With DFT-HSE06, we obtain for a S–Li defect pair (S_O–Li_Ga) in monoclinic gallia (charge +1, spin 1/2, on the Ga site with 4 O at a mean 1.84 Å and the O site with 3 Ga at a mean 1.91 Å, about C1 symmetry, nucleus: Ga with 4 O at 1.81 to 1.94 Å, 2.94 Å from the atom with the most spin) (remark: this charge is never the stable one) a ⁶⁹Ga quadrupolar coupling constant CQ of 46.9 MHz, a η_EFG of 0.71, an atomic spin population (Voronoi partitioning) of 0.003 electrons, a spin-up minus spin-down s occupation in the atom's PAW sphere of 0.001 electrons, a p-orbital spin population in the atom's PAW sphere of 0.003 electrons and an integrated d spin density inside the atomic PAW sphere of 0.001 electrons.
With DD-PBE0 on HSE06 geometries, we obtain for a vacancy–In defect pair (Va_Ga–In_Ga) in GaN (gallium(III) nitride) (charge -2, spin 1/2, about Cs symmetry, nucleus: Ga with 4 N at 1.85 to 1.99 Å, 3.84 Å from the atom with the most spin, mean of 2 alike) a ⁶⁹Ga quadrupolar coupling constant CQ of -30.9 MHz and an atomic spin population (Voronoi partitioning) of -0.001 electrons.